orthorhombic CaNbO₃ in No. 62, Ni interstitial
functional: r2SCAN
binding energy of one added Ni atom: -2.60 eV
volume that one added Ni atom takes up: 7.4 Å³
change of the cell's net moment with one Ni atom added: 0.71 μB

Cs3AcF6 in P21/c
functional: r2SCAN
bulk modulus: 25 GPa